Q: What does r2SCAN+rVV10 give for F2 O6 S2 Zn1 [No. 147]?
A: The mean Zn Bader volume is 8.4 Å³, the mean S Bader volume is 3.6 Å³, the mean O Bader volume is 15.1 Å³ and the mean F Bader volume is 14.7 Å³.

Task: estimate the DFT-r2SCAN result for Na2LaYS4 [P2/m].
Answer: mean Na Bader volume 9.6 Å³, mean La Bader volume 20.7 Å³, mean Y Bader volume 14.7 Å³ and mean S Bader volume 34.6 Å³